Calculated properties

DFT-HSE06 gives Pd on C's site in C (space group Fd-3m) (net spin 1 μB at charge +1 and 2 μB at charge 0) (remark: the spin is unsure; such energies were too low in their lab check) a vertical emission energy for radiative electron capture at charge state +1 of 2.83 eV, a Franck-Condon photoionization energy for electron release from charge 0 of 3.31 eV, a vertical transition energy for radiative hole capture, initial charge state 0 of 1.99 eV and a Franck-Condon photoionization energy for hole release from charge +1 of 2.47 eV.
DFT-HSE06 predicts that a Si dangling bond (backed by three N) with B in place of the Si near the interface of Si3N4 on the polar faces of GaN (5.1 Å into the amorphous Si3N4 from interface 2, the N face, (000-1), of GaN against Si3N4) (remark: one site in one model; not checked against measurements) has a passivation reaction energy (negative if exothermic) exchanging atoms with α-rhombohedral B and Si (Fermi level at mid-gap of GaN) of -1.52 eV.
DFT-HSE06 gives a near-interface V_Ga at Al2O3/In0.5Ga0.5As(110) (9.1 Å into the In0.5Ga0.5As from interface 2, the lower (110) face of In0.5Ga0.5As against Al2O3, at a site bonded to 4 As) (remark: one site in one model; one charge is only metastable; the defect moves or rebonds away from this site; this method missed its lab check) an ε_vert(+1→0) − E_VBM(In0.5Ga0.5As) of 1.24 eV, a reorganisation energy released in charge state 0 after vertical charge transition from +1 of 0.42 eV, an ε_vert(0→+1) − E_VBM(In0.5Ga0.5As) of 0.41 eV, a reorganisation energy released in charge state +1 after vertical charge transition from 0 of 0.41 eV and a mass-weighted displacement ΔQ between charge states +1 and 0 of 7.7 amu^½ Å.
PBEsol on HSE06 geometries predicts that a complex of a La dopant on an Al site and an Y dopant on an Al site in α-aluminium oxide (space group R-3c, No. 167) (charge +2, spin 1, about C1 symmetry, nucleus: O with 3 Al at 1.88 to 1.97 Å, 1 O at 2.14 Å and 1 Y at 2.52 Å, 7.27 Å from the atom with the most spin) has an isotropic ¹⁷O HFCC of -17.9 MHz, an electron–nuclear dipolar coupling constant T for ¹⁷O (A∥ = A_iso + 2T) of -32.1 MHz, an e²qQ/h for ¹⁷O of -5.53 MHz and an integrated spin magnetization in the atom's Voronoi volume of 0.406 electrons.
r²SCAN+rVV10 gives the reaction Sn(NMe2)4 → Sn(NMe2)3* + NMe2* (dissociative adsorption) on clean anatase TiO2(101) (1.16 nm² cell) (remark: crowded by its periodic images; so low a frequency is only rough) a TS imaginary frequency (lower bound) of 34 cm⁻¹.
harmonic transition-state theory on rev-vdW-DF2 gives the surface reaction SiClCH2CHCH2_ads → SiCH2CHCH2_ads + Cl_ads on CoSi2(110), Co/Si termination (remark: this method missed its lab check on barriers) a log10 of the reverse rate coefficient in s⁻¹ per surface site at 300 °C, for unit coverages of the reacting species of 9.1.
r²SCAN+rVV10 predicts that a Mo atom (bonded to 2 O and 2 Cl, and to 2 O of the surface) of intact adsorbed MoO2Cl2 on La2O3(0001) (hexagonal, hydroxylated, 10.0 OH/nm²) (coverage 0.83 per nm²) (remark: one of several forms of this termination; the surface is metastable, as it has a lower form; partly dissociated, with a bond stretched by over 18%; a bond of the surface opens) has a vertical offset Δz from the highest non-H atom of the pre-adsorption surface of 0.9 Å.
PBEsol on HSE06 geometries gives a complex of an In dopant on a Ga site and a vacant Ga site in β-gallia (space group C2/m, No. 12) (charge -2, spin 1/2, on the Ga site with 4 O at a mean 1.84 Å and the Ga site with 6 O at a mean 2.00 Å, about Cs symmetry, nucleus: O with 4 Ga at 1.87 to 2.10 Å, 2.72 Å from the atom with the most spin, mean of 2 alike) an isotropic ¹⁷O HFCC of -1.89 MHz, an electron–nuclear dipolar coupling constant T for ¹⁷O (A∥ = A_iso + 2T) of -7.59 MHz, an e²qQ/h for ¹⁷O of -2.18 MHz and an integrated spin magnetization in the atom's Voronoi volume of 0.044 electrons.
DFT-HSE06 predicts that a N dopant on an O site in cubic indium sesquioxide (net spin 1 μB at charge 0 and 0 μB at charge -1) (remark: such barriers missed their lab check, and real ones can be far lower) has a classical electron capture barrier at charge 0 from the configuration coordinate diagram of 0.04 eV and a Marcus electron-capture barrier, q = 0 of 0.03 eV.
r²SCAN+rVV10 gives C adatom on bare WC(0001), W-terminated (remark: this method missed its lab check on barriers) a surface migration energy by the hopping mechanism, easiest direction of 0.513 eV.
PBEsol on HSE06 geometries gives a complex of an Al dopant on a Si site and a vanadium dopant on a Si site in 4H-silicon carbide (space group P63mc, No. 186) (4H polytype, charge -1, spin 1/2, on the hexagonal site of Si and the quasi-cubic site of Si, about Cs symmetry) a summed spin population Σρ(Al) of 0.00 electrons, a summed spin population Σρ(C) of -0.01 electrons, a summed spin population Σρ(Si) of 0.10 electrons and a summed spin population Σρ(V) of 0.91 electrons.
RPBE//r²SCAN+rVV10 gives the etch step (*O)Si(OH)3 + H2O(g) → *OH + Si(OH)4(g) (H2O breaking the last Si-O back bond, with a neighbouring group of the surface as the proton's relay; once the site has reacted with 1 H2O) on amorphous SiO2 with an OH coverage of 4.1 nm⁻² (at a site where one Si atom starts bonded to O at 1.61, O at 1.62, O at 1.63, O at 1.64 Å, 1.45 nm² cell) (remark: r2SCAN+rVV10 missed its lab check on barriers; a higher saddle may lie on the way; one patch of a glass that a learned potential made; one site of one small amorphous model; the surface is metastable, as it has a lower form) an energy barrier from the adsorbed state of 1.42 eV and an Ea,overall (largest rise from any state to a later one, incl. desorption) of 1.42 eV.
TASK on r²SCAN geometries predicts that MgZnO2:W (space group Pmc2₁) with W substituting 6.25% of Mg, [W_Mg] = 1.3×10²¹ cm⁻³ (ordered alloy, periodic array of neutral dopants, at the undoped r2SCAN lattice, site symmetry m, no spin-orbit coupling) (remark: not checked against measurements; another form is close in energy, and other methods may prefer it; one dopant per cell can't show mixed charge states) has a free carriers per dopant in the host bands of 0.00.
DFT-HSE06 predicts that a complex of a Ga dopant on a Hf site and a H interstitial defect in HZO (space group Pc, No. 7) (polar orthorhombic phase, Hf and Zr in alternate (001) planes, charge +1, spin 1/2, about C1 symmetry, nucleus: Zr with 7 O at 2.04 to 2.28 Å, 2.14 Å from the atom with the most spin) (remark: a lower, rearranged state exists; the isotropic part is numerically unsure by about 3 MHz; the isotropic part lacks core polarization) has a ⁹¹Zr hyperfine interaction tensor eigenvalue closest to zero of 6.83 MHz, an A(⁹¹Zr) principal value (middle in magnitude) of 7.57 MHz and a ⁹¹Zr hyperfine interaction tensor eigenvalue of greatest magnitude of 8.24 MHz.
r²SCAN with half a core hole gives an O atom (neighbours Ga at 1.93 Å (which has 4 O), Ga at 2.01 Å (4 O), Zn at 2.10 Å (4 O), Zn at 2.12 Å (4 O); 2.54 Å from the defect) at an O vacancy (charge +2; the missing O was bonded to 2 Ga and 1 Zn; nearest metals Ga at 2.0 Å, Ga at 2.4 Å, Zn at 2.9 Å, Ga at 3.0 Å and Zn at 3.7 Å) in a-Ga-Zn-O (cation ratio Ga:Zn = 2:1) (1 eV broadening, energy scale calibrated to ZnO's measured peak) (remark: not checked against measurements; a learned potential made the glass; includes a lasting rearrangement of the glass) an oxygen K-edge photoabsorption cross section at peak 1 of 3 of 1.87 Mb, an O K-edge XANES peak height (absolute cross section, 2nd of 3 peaks) of 0.95 Mb and an O K-edge XANES intensity at the top of peak 3 of 3 (as a cross section) of 0.61 Mb.
r²SCAN+rVV10 predicts that (Be, Ti)-codoped w-GaN with Be on 8.33% and Ti on 8.33% of cation sites (stress-free, one quasi-random Ga40Be4Ti4N48 cell, lowest unconstrained path found for polarization reversal in 48 formula units) (remark: not checked against measurements) has a ferroelectric switching barrier of 101.6 meV per formula unit.
HSE06 ΔSCF on r²SCAN+rVV10 geometries gives a C atom (bonded to O and 2 C; one of 2 alike) of intact adsorbed 2,2,6,6-tetramethyl-3,5-heptanedione (enol) on hydroxylated (-111) surface of monoclinic HfO2 with 2.3 terminal and 2.3 bridging OH groups per nm² (coverage 0.57 per nm²) (remark: not checked against measurements; at best metastable, as a reacted form is lower; less sure, as electrons probably drifted into a level that the hole pulls down) a core-level C 1s binding-energy shift (relative to C bonded to O and 2 C in gaseous Hthd, a mean over 2 such atoms) of 0.21 eV.
DFT-r2SCAN gives an O atom (of a hydroxyl; neighbours Zn at 1.87 Å (which has 4 O), Zn at 1.93 Å (4 O); H at 0.972 Å; 0.97 Å from the defect) at interstitial H (charge +1; as a hydroxyl; nearest metals Zn at 2.4 Å, Zn at 2.5 Å, Ga at 2.6 Å, Zn at 2.7 Å and Ga at 3.4 Å) in amorphous Ga-Zn oxide (Ga:Zn = 1:2) (remark: such values missed their lab check; a learned potential made the glass; includes a lasting rearrangement of the glass; the sign means little, as η is near 1) a C_Q(¹⁷O) of 6.23 MHz and an EFG asymmetry parameter η of 0.96.
r²SCAN-D4/SMD//B3LYP-D4 predicts that the aqueous cleavage of the Si-H bond of Si(SiH3)(OH)2-H (a cluster model of silicon) by acid hydrolysis with H3O⁺ (3 further explicit waters, etchant at 1 mol/L, direct path with no adduct) (remark: this method missed its lab check; probably too high, as the hydronium must stay beside the bond) has an overall free-energy barrier ΔG‡ (25 °C, largest climb from the reactants or any earlier minimum) of 91.3 kJ/mol and a common logarithm of the transition-state theory (TST) rate per bond per second in 1 molar etchant at 25 °C of -3.2.
RPBE//r²SCAN+rVV10 predicts that MgO(111) fluorinated to 13.1 bridging F per nm², then loaded with 6.6 adsorbed HF per nm² (0.92 nm² cell) (remark: a rebuilt layer, which a real surface needn't reach) has an E_vac(modified) − E_vac(unmodified), each relative to the potential deep in the slab of -0.35 eV.
rev-vdW-DF2//r²SCAN+rVV10 gives the etch step (*Ge)GeI3 → *GeI + GeI2(g) (GeI2 leaving; once the site has reacted with 2 HI) on (111) surface of germanium with one H atop every top-layer Ge atom (1.25 nm² cell) (remark: r2SCAN+rVV10 missed its lab check on desorption) a reaction energy with the separated products as the final state of 0.63 eV and a desorption energy of the gaseous reaction product of 0.52 eV.
r²SCAN on r²SCAN+rVV10 geometries gives a C atom (bonded to 3 H and N; one of 6 alike) of intact adsorbed Ga(NMe2)3 on amorphous InGaZnO4 with 6.9 OH groups/nm² (coverage 0.86 per nm²) (remark: one small patch, and a learned potential made the glass; the surface is metastable, as it has a lower form; a bond of the surface opens) a ground-state Bader charge of C of 0.39 e, a Q_Bader of C (final state, incl. core-hole charge) of -0.75 e, an extra electrons in the adsorbate's Bader volumes with the core hole relative to the ground state (overestimate of charge transfer) of 0.13 and a difference between the highest and lowest initial-state C 1s shifts of like atoms of 0.82 eV.
DFT-r2SCAN gives an additional sodium atom in the amorphous W50Si20N30 matrix (relaxed from the largest voids, mean over sites) (remark: this method missed its lab check; a learned potential made the glass; the glass settled further at some sites; single hops understate the barrier to diffusion) a minimum migration energy for one hop of 2.06 eV and an insertion energy at the transition state of the easiest hop, with respect to bulk Na of 2.48 eV.
TASK on r²SCAN+rVV10 geometries predicts that a shorted capacitor of polar (Pca21) HfO2 (001) between Mo(110) electrodes (8 cation planes thick, bcc Mo strained to fit the film, abrupt single-domain model, polarization counted from cubic fluorite, with 1/2 O removed and 1/2 N added for each outermost cation at its top interface, polarized toward the top interface) (remark: not checked against measurements) has a normal component of the electric field within the film (negative if directed against the polarisation) of -2.0 MV/cm.
ωB97X-D3(BJ) gives the saddle point of the gas-phase Ti(CH3)Cl3 + (CH3)3CNH2 → Ti((CH3)3CNH)(CH3)Cl2 + HCl protolysis step (singlet path) a distance between the Ti and Cl atoms of the bond being broken of 3.23 Å, a Mayer bond index of the breaking Ti···Cl bond of 0.21, a distance between the H and N atoms of the bond being broken of 1.42 Å, a Mayer bond index of the breaking H···N bond of 0.25, an interatomic distance R(Ti-N) of the incipient bond of 1.94 Å and a MBO of the forming Ti–N bond of 0.88.
DLPNO-CCSD(T)/CBS//B3LYP-D4 plus ωB97M-V/SMD solvation with no outer waters predicts that the complexation equilibrium [GaBr(H2O)5]²⁺ + Br⁻ ⇌ [GaBr2(H2O)4]⁺ + H2O in water (remark: the same calculation in ωB97M-V/SMD missed its lab check; the method's mean absolute error on like measurements is 9.5 log units) has a base-10 logarithm of the binding constant K at 25 °C of 8.3.
HISS gives interstitial H in amorphous Ga-Zn oxide (Ga:Zn = 1:5) (150-atom sample no. 2) (remark: a learned potential made the glass; the activation energy is too high, to judge by measurements) a long-range migration enthalpy Em from the ground-state site, q = +1 of 1.79 eV.
LAK on r²SCAN geometries gives a Ga atom (bonded to 4 O; 2.93 Å from the defect) at interstitial H (charge -1; as H on metal; nearest metals Ga at 1.6 Å, Ga at 2.0 Å, Ga at 2.9 Å, In at 3.0 Å and Zn at 3.3 Å) in amorphous In-Ga-Zn oxide (In:Ga:Zn = 1:3:6) (remark: such values missed their lab check; a learned potential made the glass; usually not the lowest form at this charge) a gallium-71 quadrupolar coupling C_Q of -6.6 MHz.
RPBE//rev-vdW-DF2 gives the reaction NiCp(NO)* → Ni(cyclo[CCHCHCHCH])(NO)* + H* on Ni/Si-terminated NiSi(111) precovered with 7.8 Ni per nm² (1.16 nm² cell) (remark: it binds differently on the clean surface) a transition-state destabilization relative to the clean surface, both energies referenced to the gas (positive = less stable) of -1.22 eV.
TASK on r²SCAN+rVV10 geometries predicts that FE PbZr0.5Ti0.5O3 (tetragonal, P4mm, (001) orientation) between the O-terminated (101) faces of two IrO2 electrodes shorted together (11 cation planes thick, ending in (Zr,Ti)O2, ordered alloy, rutile IrO2 strained to fit the film, abrupt single-domain model) (remark: the same calculation in HSE06 missed its lab check; the electrode is strained by up to 5.9%; an electrode reconstructed) has an EC − EF at the interface that the polarisation points away from of 2.41 eV, an n-type Schottky barrier with polarisation pointing towards the interface of 1.10 eV, a hole Schottky barrier height with polarization pointing away from the interface of 1.00 eV and a hole Schottky barrier height with polarization pointing toward the interface of 2.31 eV.
r²SCAN+rVV10 predicts that F/1H-MoS2 (one F atom, pristine free-standing monolayer) (where it lands) (remark: within the noise) has a 3rd highest harmonic vibrational frequency of the guest (sheet fixed) of 94 cm⁻¹.
HSE06 on r²SCAN geometries predicts that AlAs (F-43m) with C replacing 3.12% of the Al atoms (6.8×10²⁰ cm⁻³) (periodic array of neutral dopants, at the undoped r2SCAN lattice, no spin-orbit coupling) (remark: not checked against measurements) has a doping-induced valence band edge shift (aligned at the host cores) of 0.022 eV, a remaining spectral weight at the top of the valence band of 98 %, a C-projected weight of the valence-band edge of 0.6 %, a valence-band-edge spin splitting ΔEv (minority − majority) of 0.014 eV, a shift of the conduction band minimum on doping, referenced to the host atomic cores of -0.007 eV and a band-unfolding weight of the CBM state of 94 %.